crystal, space group, system, method, remark, formation energy [eV]
FeAl₂, No. 227, "neutral Al-on-Fe antisite (Al_Fe), 24-atom supercell, Al-rich conditions", MACE-MPA-0 (machine-learned potential), -, -0.07
Zr3N4, R-3m, "neutral N vacancy (4-fold site), 28-atom cell, N-rich", PET-OMat-S (machine-learned potential), -, 2.18
Hg₃Zn₅S₆Se₂, No. 156, "neutral Se vacancy defect (Vac_Se) (site 1 of 2), relative to the pure elements, supercell of 48 atoms", DFT (LDA), doubtful: it includes the strain energy of another functional's geometry, 1.04
KMnSbI₆, No. 149, "neutral I vacancy defect (Vac_I), relative to the pure elements, supercell of 27 atoms", DFT-HSE06, doubtful: it includes the strain energy of another functional's geometry, 1.77
Mg₉In₂Sn, No. 123, "neutral native In interstitial (Inᵢ), relative to the pure elements, supercell of 24 atoms", DFT-PBEsol, doubtful, 2.38
W11Mo5, Pm, "neutral W vacancy (site 3 of 8), 32-atom cell, W-rich", PET-OMat-S (machine-learned potential), -, 3.30
Ba₃FeTa₂O₉, No. 164, "neutral O vacancy defect (Vac_O) (next to 2 Ta), relative to the pure elements, supercell of 30 atoms", optB88-vdW, doubtful: it includes the strain energy of another functional's geometry, 6.70
SrCaGa₄O₈, No. 44, "neutral F interstitial (Fᵢ), relative to the pure elements, supercell of 28 atoms", DFT-PBEsol, -, -0.93